DFT results

tetragonal Al3 Co1 La1 (space group I4mm, #107)
functional: r2SCAN meta-GGA
K0: 80 GPa

orthorhombic Au1 In1 (space group Cmcm, #63)
functional: r2SCAN meta-GGA
K0: 82 GPa

hexagonal C1 Lu2 Te1 (space group P63/mmc, #194)
functional: r2SCAN meta-GGA
K0: 99 GPa

MgRhIn2 (space group Cmcm)
functional: r2SCAN meta-GGA
K0: 84 GPa

Pb2ThXeO4 (space group P4/mmm)
functional: r2SCAN+rVV10
K0: 31 GPa

tetragonal Au1 In1 Te2 (space group I-42m, #121)
functional: r2SCAN+rVV10
K0: 23 GPa

GdRh2Al3 (space group P6/mmm)
functional: r2SCAN meta-GGA
K0: 135 GPa

Li2EuGe (space group Fm-3m)
functional: r2SCAN meta-GGA
K0: 40 GPa